formula & space group & system & theory & remark & result \\
\hline
beta-Si3N4 & P63/m & C on Si's site next to C on Si's site, net spin 0 μB at charge -2 and 1 μB at charge -3, in a metastable form at charge -2 & DD-r²SCAN & it has rearranged away from the named sites; one charge is never the lowest (negative U); other motions may carry the capture; the carrier changes its orbital on the way; one vibration describes it poorly; such barriers missed their lab check, and real ones can be far lower & Marcus barrier for valence-band hole capture by the -3 charge state 0.40 eV \\
NH$_{2}$/H-terminated AlN(10-10) (one NH$_{2}$ per surface Al, one H per surface N) & - & reaction N-AlH2(NEtMe2)* + NH3 → N-AlH(NH2)(NEtMe2)* + H2 (co-reactant's ligand exchange; following N-H* + AlH3(NEtMe2) → N-AlH2(NEtMe2)* + H2; the grafted Al is bonded to one N and two NH2 of the surface), slab area 0.93 nm² per cell & r²SCAN+rVV10 & a ligand had already left the adsorbed group, unlike in the equation; the reference surface relaxed to a lower form; the starting fragment isn't quite the equation's & vibrational zero-point contribution to the energy barrier from the adsorbed state -0.05 eV; ZPE correction to the TS energy (relative to separated reactants) 0.06 eV; zero-point vibrational energy (ZPVE) correction to the adsorption energy prior to reaction 0.11 eV; change in zero-point energy from isolated reactants to isolated products -0.14 eV \\
amorphous phase of In-Ga-Zn-O with 4:1:1 cation stoichiometry & - & Ga atom (neighbours O at 1.84, 1.85 and 1.87 Å; H at 1.59 Å; nearest metal Ga at 3.27 Å; 1.59 Å from the defect) at an O vacancy holding one H (charge +1; as H on metal; the missing O was bonded to 2 In and 1 Ga; nearest metals Ga at 1.7 Å, In at 2.4 Å, In at 2.6 Å, In at 3.3 Å and In at 3.6 Å) & r²SCAN ΔSCF & not checked against measurements; a learned potential made the glass; without the cell's charged background, about 0.2 eV higher per unit of positive charge & Ga 2p core-level shift (CLS) from the mean Ga binding energy in the pristine film 0.09 eV \\
Si & - & F–Se defect pair ($\mathrm{F_{i}}$–$\mathrm{Se_{Si}}$), charge 0, spin 1/2, about Cs symmetry, nucleus: Si with 4 Si at 2.34 to 2.36 Å, 5.79 Å from the atom with the most spin, mean of 2 alike & DD-PBE0 on HSE06 geometries & probably depends on the cell's size; sensitive to the k-mesh & site spin magnetisation (Voronoi-cell integration) 0.004 electrons \\
amorphous Ga-Zn oxide (Ga:Zn = 1:2) & - & Ga atom (bonded to 4 O at 1.83 to 1.89 Å) (the lower in coupling of 2 such), defect-free, quenched sample 5 & DFT (r2SCAN) & such values missed their lab check; a learned potential made the glass & ⁷¹Ga C_Q -7.1 MHz; electric field gradient asymmetry parameter 0.72 \\
Mg at a (11-24)[1-100] STGB in hcp Ru & - & taking the place of ruthenium atoms, 1.55 solute atoms per square nanometre & r²SCAN + Landauer transport & this method missed its lab check on pure metals' clean boundaries; may not be converged & excess specific resistance relative to the clean boundary -0.060 fΩ m²; ASR (area-specific resistance) 0.683 fΩ m²; mean reflection coefficient for electrons 54.6 %; area-normalised Landauer conductance, G/A 0.8001 ×10¹⁵ S/m² \\
monolayer WS$_{2}$ with an adsorbed Nb_6 cluster & - & prior to any reaction with the substrate & r²SCAN+rVV10 & this method missed its lab check & relative energy of the upright or heaped isomer with respect to the flat-lying isomer -2.77 eV \\
amorphous indium aluminum zinc oxide (In:Al:Zn = 3:1:2 in atomic ratio) with interstitial hydrogen & - & - & DFT (r2SCAN) & a learned potential made the glass; not checked against measurements; the RPA puts such levels lower in energy; some of its traps are shallow in r2SCAN, and may ionise in a larger cell & σ[ε(+1/-1)], site-to-site 0.20 eV; standard deviation of the (+1/-1) charge transition level over sites, after any downhill hop in each charge state 0.17 eV \\
amorphous In-Zn mixed oxide with a molar In-to-Zn ratio of 1:5 & - & O atom (bonded to 2 In and 2 Zn; 3.48 Å from the defect) at interstitial H (charge -1; as H on metal; nearest metals Zn at 1.7 Å, Zn at 1.7 Å, Zn at 2.1 Å, Zn at 2.6 Å and In at 3.1 Å) & LAK on r²SCAN geometries & such values missed their lab check; a learned potential made the glass; usually not the lowest form at this charge & ¹⁷O C_Q 2.58 MHz \\
TaN & #189 & indium impurity atoms dissolved, chemical-potential range limited by precipitation of the pure elements or by vacancies forming spontaneously, without other compounds as competing phases & RPBE on r²SCAN geometries & not checked against measurements; may not be converged with the cell's size; this route is in doubt & equilibrium interstitial diffusion activation energy Q in the Ta-rich limit, measured from its lowest-energy site 10.13 eV; equilibrium interstitial diffusion activation energy Q in the N-rich limit, measured from its lowest-energy site 12.09 eV \\
C & Fd-3m & S on C's site next to S on C's site, charge -2, Cs symmetry & RPBE at r²SCAN's lattice & - & average distance between the defect S and its 2 neighbouring C atoms in a supercell of 96 lattice sites sampled at a single k-point 1.671 Å \\
Rh & #225 & surface step with line direction [1-10] on the (110) plane, no reconstruction, monolayer-high & DFT-PBEsol & not checked against measurements; not converged with the slab's thickness or the k-mesh; not resolved from the numerical error & step-step interaction coefficient A (energy per unit length A/w², terrace width w) 87 meV Å \\
HfO2 & Pca21 & Mg on Hf's site next to Ta on Hf's site, charge -2, spin 1/2, about C1 symmetry, nucleus: Mg with 6 O at 2.12 to 2.30 Å, part of the defect, 3.65 Å from the atom with the most spin & hybrid DFT (HSE06) & the electron may be partly the host's own & C$_{Q}$(²⁵Mg) -5.37 MHz; asymmetry parameter η 0.57; site spin magnetisation (Voronoi-cell integration) 0.000 electrons \\
alpha-quartz SiO$_{2}$ & - & Cu–Sn defect pair ($\mathrm{Cu_{i}}$–$\mathrm{Sn_{Si}}$), charge +2, spin 1/2, about C1 symmetry, nucleus: O with 2 Si at 1.68 Å and 1 Cu at 1.91 Å, 1.91 Å from the atom with the most spin & DD-PBE0 on HSE06 geometries & - & ¹⁷O isotropic hyperfine coupling constant -29.2 MHz; ¹⁷O anisotropic hfi parameter (A∥ − a)/2 -7.32 MHz; C$_{Q}$(¹⁷O) 5.15 MHz; site spin magnetisation (Voronoi-cell integration) 0.034 electrons \\
SiH$_{3}$Cl on Ni/Si-terminated NiSi(111) with 1.9 Me-amd nm⁻² preadsorbed & - & 1.54 nm² cell, Me-amd: N,N'-dimethylacetamidinate & rev-vdW-DF2 & this method missed its lab check on clean surfaces; an adsorbed state may be short-lived; the search may have missed a lower arrangement of the layer & adsorption energy E$_{ads}$ (negative = bound) -0.49 eV \\
2H-WSe$_{2}$ & - & H–vacancy defect pair ($\mathrm{H_{i}}$–$\mathrm{Vac_{W}}$), 2H polytype, experimental lattice constants, charge state +1 & DFT (r2SCAN) & such values missed their lab check, which had only other elements; the ground state's spin is unsure & initial-state Se 3d BE shift vs. pristine bulk (one atom, 0.6 Å from defect center) 0.78 eV; W 4f binding-energy shift from the defect-free crystal in the initial-state approximation (average of 2 atoms 2.6 Å from the defect center) 0.63 eV; initial-state Se 3d BE shift vs. pristine bulk (one atom, 2.8 Å from defect center) 0.34 eV; Se 3d binding-energy shift from the defect-free crystal in the initial-state approximation (average of 2 atoms 2.9 Å from the defect center) -0.07 eV; initial-state Se 3d BE shift vs. pristine bulk (one atom, 3.3 Å from defect center) 0.47 eV; Se 3d binding-energy shift from the defect-free crystal in the initial-state approximation (average of 2 atoms 3.7 Å from the defect center) 0.40 eV \\
polar orthorhombic (Pca21) Hf0.5Zr0.5O2 with Ba on 3.12% of the cation sites and compensating vacancies on 1.56% of the O sites & - & (111) film at +1% biaxial strain, one quasi-random Zr16Hf15BaO63 cell, uniform polarization reversal with the polar and spacer layers swapping roles & r²SCAN+rVV10 & not checked against measurements; the band's highest image may be no saddle; another path to the same state is lower & switching barrier E$_{b}$ 80.0 meV per formula unit \\
SiC (polytype 3C, space group F-43m, dopant Zn, C-site dopant occupancy 6.25%, concentration 3.0×10²¹ cm⁻³) & - & without spin-orbit coupling, periodic arrangement of neutral dopant atoms, undoped bulk r2SCAN cell dimensions & DFT (r2SCAN) & not checked against measurements; the valence band edge is ill-defined & theoretical ε̄_p(maj) − E$_{V}$ of the in-gap Zn p level, majority spin 1.09 eV; theoretical bottom of the majority-spin zinc p level in the gap above the valence band edge 0.72 eV; theoretical top of the majority-spin Zn p level in the gap above the valence band edge 1.54 eV; occupied fraction of the majority-spin Zn p-derived defect level in the energy gap 100 %; Zn projection of the majority-spin Zn p-like in-gap band 29 % \\
amorphous-phase CaMgSi$_{2}$O$_{6}$ & - & reaction Si-O + HF → Si-F + H-O of one molecule with one Si-O bond, for a representative 1.67 Å bond between the Si under attack (bound to 4 O) and the leaving-group O (bound to 2 Si and 1 Ca, at 88° and 111° to the bond) & r²SCAN+rVV10 & this method missed its lab check on reaction energies; a learned potential made the glass; other bonds change too; the search is unsure in glasses with a metal & G(products) − G(reactants) at 25 °C with each gas at 1 bar 0.19 eV; G(products) − G(reactants) at 400 °C with each gas at 1 bar 0.77 eV; G(products) − G(reactants) at 900 °C with each gas at 1 bar 1.51 eV \\
interface-adjacent H interstitial in the HfO$_{2}$/GaAs(110) heterostructure & - & 5.4 Å into the amorphous HfO2 from interface 1, the upper (110) face of GaAs against HfO2, bonded to 1 O at charge +1, bonded to 2 Hf at charge -1 & TASK & one site in one model; one charge is only metastable; the H stays a proton, with its electrons on the stack's own atoms; the same calculation in HSE06 missed its lab check & +1/0 trap level above the GaAs valence band edge 1.77 eV; 0/-1 trap level above the GaAs valence band edge -1.57 eV \\
aqueous cleavage of the Ti-N bond of Ti(NH2)3-NHTi(NH2)3 (a cluster model of a nitrogen-rich nitride of Ti) by HF with H3O⁺ & - & route starting with metal binding of the new group, in 1 M pre-associated etchant with 3 extra explicit solvent waters & ωB97M-V/C-PCM//B3LYP-D4 & this method missed its lab check; the change with temperature is unreliable; the metal has fewer neighbors than in many solids, so may react far more easily than its film; the metal may hold too few waters; ωB97M-V's barriers on metals are below measured ones; forms with a further bridge, which can be much lower, were left out & decadic logarithm of the Eyring–Polanyi rate per bond in s⁻¹ at 80 °C with the pre-formed etchant complex at 1 mol dm⁻³ 5.1 \\
clean Al(110) surface after addition of 8.9 Cl/nm² & - & recoil ejection of AlCl2 from the surface, one trajectory at 0 K in a 0.90 nm² cell, AlCl2 recoiling as a unit along the outward normal with 3.123 eV, with 2 Al-Cl bonds to the surface and Al 1.66 Å under the highest atom, departing fragment: kicked atoms with clinging ligands, less any broken away & r²SCAN molecular dynamics & may be off, as the trajectory didn't conserve energy well & fragment magnetic moment from atomic-sphere integration, t = 22.67 fs 0.00 μB; fragment magnetic moment from atomic-sphere integration, t = 45.73 fs 0.00 μB; fragment magnetic moment from atomic-sphere integration, t = 80.79 fs 0.00 μB; fragment magnetic moment from atomic-sphere integration, t = 131.44 fs 0.00 μB; fragment magnetic moment from atomic-sphere integration, t = 174.29 fs 0.00 μB; fragment magnetic moment from atomic-sphere integration, t = 213.25 fs 0.00 μB \\
aqueous-phase Si–N bond scission by HF + H$_{3}$O⁺ in the SiCN model cluster SiF$_{3}$-N(CH$_{3}$)SiH$_{3}$ & - & associative mechanism, 3 additional explicit waters, preformed etchant complex at 1 mol/L & B3LYP-D4/C-PCM & this method missed its lab check; rough, as its top isn't a saddle; ωB97M-V's Si-N barriers are far below those from measured etch rates & free energy difference at 25 °C between the two points that fix the ωB97M-V barrier (upper minus lower) 53.3 kJ mol⁻¹ \\
short-circuited Ru(0001)/Hf$_{0.5}$Zr$_{0.5}$O$_{2}$(111)/Ru(0001) capacitor with a polar Pca2_1 film & - & 6 cation planes thick, ordered alloy, hcp Ru strained to fit the film, abrupt single-domain model, polarization counted from cubic fluorite, with Sc in place of all the outermost cations and 1/2 O removed for each outermost cation at its top interface, at the bottom electrode & LDA on r²SCAN+rVV10 geometries & the same calculation in r2SCAN+rVV10 missed its lab check; includes any change in the interface's bonding & ΔΦ$_{B}$ for electrons (P away from electrode − P toward electrode) -0.15 eV \\
HfZrO4 & Pc & Y on Zr's site, polar orthorhombic phase, Hf and Zr in alternate (001) planes, charge 0, spin 1/2, about C1 symmetry, nucleus: O with 2 Hf at 2.05 to 2.28 Å and 1 Zr at 2.18 Å, 2.39 Å from the atom with the most spin & hybrid DFT (HSE06) & a lower, rearranged state exists & p contribution to the site's PAW-sphere spin magnetisation 0.231 electrons \\
CH$_{3}$/Ir(100) & - & cell cross-section 1.19 nm^2 & rev-vdW-DF2 & at best metastable in rev-vdW-DF2; a forced packing, past saturation; lies above a mixture of thinner and denser layers in rev-vdW-DF2 & work function at an adsorbate density of 12.6 nm⁻² 4.58 eV; adsorbate Bader charge, averaged over the adlayer, at 12.6 adsorbates/nm² -0.13 e \\
reactant complex of the gas-phase abstraction Mo((CH3)3CN)2Cl2 + OH → Mo(CH3C(CH2)(CH3)N)((CH3)3CN)Cl2 + H2O & - & 2S+1 = 2 & PW6B95-D3(BJ)//ωB97X-D3(BJ) & not checked against measurements & enthalpy relative to the separated reactants at 298 K -126.6 kJ mol⁻¹ \\
tin incorporated at one Si lattice site 0.4 Å beneath the ZrSi$_{2}$(021) surface (Si-terminated) & - & c < a < b setting & r²SCAN+rVV10 on rescaled rev-vdW-DF2 geometries & the same calculation in rev-vdW-DF2 missed its lab check on pure metals; reference state: not fully relaxed & segregation energy relative to the equivalent site 5.3 Å below the surface (negative if this site is favored) -1.00 eV \\
V_Si near the SiO$_{2}$/Si(111) interface & - & 4-fold Si-coordinated site in Si, 4.9 Å away from interface 1, E$_{F}$ = E$_{V}$(Si), μ from elemental Si & HISS & one site in one model; not checked against measurements & defect formation energy E$_{f}$ for q = +2 4.24 eV \\
intermediate of the gas-phase ligand exchange Ni(CH2CHCH2)Cp + Al(C2H5)3 → Ni(C2H5)Cp + Al(CH2CHCH2)(C2H5)2 & - & singlet state, old and new bonds both present & ωB97M-V//ωB97X-D3(BJ) & not checked against measurements & enthalpy relative to the separated reactants at 298 K -15.8 kJ mol⁻¹ \\
Ge–H bond rupture in aqueous medium with F⁻ as the etching species (SiGe represented by the cluster GeH$_{2}$(SiH$_{3}$)–H) & - & reactants plus 3 explicit H2O, etchant conc. 1 M, direct non-adduct route & r²SCAN-D4/SMD//B3LYP-D4 & this method missed its lab check; the change with temperature is unreliable; ωB97M-V's barriers for Ge and SiGe are far above those from measured etch rates & log10 of the Eyring rate constant per bond (s⁻¹) at 80 °C and 1 M etchant -11.0 \\
rutile MgF2 & P42/mnm & Au on Mg's site & r²SCAN with HSE06 band edges & this method missed its lab check on levels & E$_{ZPL}$ (hole capture, initial charge -1) 5.44 eV; E$_{rel}$ (h⁺ capture at q = -1) 1.67 eV; mean phonon energy of the q → q + 1 hole-capture transition with q = -1 55 meV; S (Huang–Rhys, lower bound) for h⁺ capture at q = -1 30.5; classical hole capture barrier (q = -1) 2.12 eV; full width at half maximum of the emission band at room temperature for hole capture at charge -1 0.80 eV \\